{"compound": "baddeleyite-type HfO2", "system": "hydrogen-nitrogen pair (H(i)–N(i)), spin magnetic moments of 1 and 0 μB in charge states +1 and 0, respectively, metastable in charge state +1", "method": "HISS", "remark": "one charge is never the lowest (negative U); such values missed their lab check", "emission FWHM at 0 K for electron capture in charge state +1 [eV]": 0.52}